Sr4CdS5 [I4/m], on the lattice of Sr4PbS5 | DFT-LDA | calculated band gap: 1.75 eV
BeMnS2 [I-42d], at 1.5 GPa | r2SCAN meta-GGA | direction-averaged hole mass mh (harmonic mean): 1.826 m_0 | maximum spin magnetic moment on a single atom: 4.257 Bohr magnetons | median energy of optical transitions: 6.839 eV